{"compound": "slab model of the orthorhombic Pca21 Hf0.5Zr0.5O2 (100) surface (free-standing, 6 cation layers)", "system": "P ∥ c, alternating Hf/Zr planes, 2 NH3(ads)/26 Å² on each face", "method": "PBEsol on r2SCAN+rVV10 geometries", "remark": "not checked against measurements", "surface energy (mean of both faces, relative to the crystal and free NH3 at 0 K) [J/m2]": 0.4, "energy relative to the bulk monoclinic (P21/c) phase and free NH3 at 0 K [meV per cation]": 173.2, "energy of the crystal that it was cut from relative to the bulk monoclinic (P21/c) phase [meV per cation]": 55.2, "energy change from the bare film (per NH3 taken up, negative if favorable) [eV]": -0.874}
{"compound": "a free-standing (101) film of 8 cation layers cut from polar orthorhombic (Pca21) ZrO2", "system": "polar axis c, with 1 × (Cl⁻ added on the positive face and H⁺ added on the negative face) per 37 Å² cell", "method": "LDA on r2SCAN+rVV10 geometries", "remark": "not checked against measurements", "surface energy (mean of both faces, relative to the crystal and free HCl at 0 K) [J/m2]": 1.2, "energy relative to the bulk monoclinic (P21/c) phase and free HCl at 0 K [meV per cation]": 395.1, "energy of the crystal that it was cut from relative to the bulk monoclinic (P21/c) phase [meV per cation]": 40.1, "energy change from the bare film (per pair of charges put on the faces, taking up HCl, negative if favorable) [eV]": -3.683}
{"compound": "slab model of the tetragonal HfO2 (001) surface (P42/nmc, free-standing, 6 cation layers)", "system": "indexed in a 3.6 × 3.6 × 5.2 Å basis, double-sided HF adsorption, 2 per side per 25 Å² cell", "method": "one-shot HSE06 on r2SCAN+rVV10 orbitals and geometries", "remark": "not checked against measurements; it may have no barrier to the lower form; only metastable", "surface energy (mean of both faces, relative to the crystal and free HF at 0 K) [J/m2]": -0.4, "energy relative to the bulk monoclinic (P21/c) phase and free HF at 0 K [meV per cation]": 36.6, "energy change from the bare film (per HF taken up, negative if favorable) [eV]": -1.414}